Calculated properties

Calculations on a sheet of Hf2S2SeTe (space group Pm) (1 layer) with rev-vdW-DF2 (remark: doubtful) yield an IP of 5.22 eV. Calculations on a sheet of BiSb3Se3Te3 (space group Pm) (2 layers) with PBE+D3(BJ) (remark: doubtful) yield an IP of 4.71 eV. Calculations on a 2D sheet of PbZnTe2 (space group P63mc) (3-layer slab) with HSE06 (remark: doubtful) yield an IP of 5.03 eV. With LDA, we obtain for the (010) surface of α-V2O5 (space group Pmmn) (11.6 Å film) an IP of 6.55 eV. Calculations on the diamond cubic silicon(110) surface (slab thickness 7.7 Å, H-passivated) with HSE06@PBE yield an IP of 5.12 eV. Calculations on the RbTlO(100) surface (space group P4/nmm) (12.7 Å thick film) with HSE06@PBE yield an IP of 3.93 eV. Calculations on the α-lithium oxide(111) surface (8.0 Å thick film) with HSE06@PBE yield an IP of 5.21 eV. With GGA-PBE, we obtain for the (11-20) surface of MgZnO2 (space group P3m1) (4.9 Å film) an IP of 5.69 eV. With r²SCAN, we obtain for the zinc-blende gallium antimonide(110) surface (space group F-43m) (4.4 Å thick film) an IP of 5.02 eV. As measured, the (110) surface of GaSb (F-43m) has an ionisation energy of 4.76 eV (single crystal, (110) face, photoelectric threshold). With PBEsol+D3(BJ), we obtain for the (10-10) surface of wurtzite GaN (space group P63mc) (5.5 Å film) an IP of 5.81 eV. In the lab, GaN (P63mc) shows an ionisation energy of 7.5 eV (p-type; sum of electron affinity and band gap). With WC, we obtain for a 2D sheet of molybdenum diselenide (MoSe2) an IP of 5.29 eV. With revTPSS, we obtain for the (11-20) surface of Pb2SeTe (space group R-3m) (8.9 Å film) an IP of 4.76 eV. With HSE06, we obtain for the B1 lithium hydride(110) surface (14.1 Å thick film) an IP of 5.02 eV. With GGA-PBE, we obtain for the Si3GeSn2(11-20) surface (space group P3m1) (slab thickness 8.3 Å, H-passivated) an IP of 4.61 eV. With LDA, we obtain for the Sc2AlN3(100) surface (space group Cmc21) (5.3 Å thick film) an IP of 3.19 eV. With HSE06, we obtain for the (101) surface of TlInSe2 (space group I4/mcm) (5.1 Å film) an IP of 5.67 eV.